DFT results

Crystal  Space group  Functional  Remark  Formation energy [eV per atom]
In5AgSe8  P-42m  rVV10  doubtful: it includes the strain energy of another functional's geometry  -0.45
SnAgNaBeSe4  I-4  DFT-PBEsol  -  -0.49
CuNi2Mn  I4/mmm  PET-OMat-S (machine-learned potential)  -  -0.06
SrY2O4  Fd-3m  DFT (LDA)  -  -3.69
AgAl2Cu2  P4/m  SCAN+rVV10  -  -0.23
SnAs  R3m  PBEsol+D3  doubtful: it includes the strain energy of another functional's geometry  0.00
Ta4GaAlC2  P-6m2  DFT-HSE06  doubtful: it includes the strain energy of another functional's geometry  -0.66
SnAg12Sb3  Fmm2  PET-OMat-S (machine-learned potential)  -  0.01